First-principles data

Task: estimate the r2SCAN+rVV10 result for K2Sn2O3 (I213).
Answer: hole mass in the heaviest direction 0.25 mₑ, holes' distance to the next band at their edge 2.31 eV, electrons' least distance to the next band, among the states near their edge 0.00 eV, holes' least distance to the next band, among the states near their edge 2.16 eV, distance from the electrons' edge to the other spin's 0.00 eV and distance from the holes' edge to the other spin's 0.00 eV

Task: estimate the r2SCAN result for orthorhombic CsHfOF3 (#47).
Answer: electronic permittivity 2.61

Task: estimate the r2SCAN with spin-orbit coupling result for cubic AuTl (#225).
Answer: band gap by r2SCAN with spin-orbit coupling 0.00 eV

Task: estimate the r2SCAN+rVV10 result for Cs2NaSbCl6 double perovskite (#225).
Answer: density-of-states mass of the electrons 1.63 mₑ, electron mass in the lightest direction 0.63 mₑ, electron mass in the heaviest direction 0.63 mₑ, electrons' distance to the next band at their edge 1.00 eV, density-of-states mass of the holes 8.39 mₑ and hole mass in the lightest direction 2.48 mₑ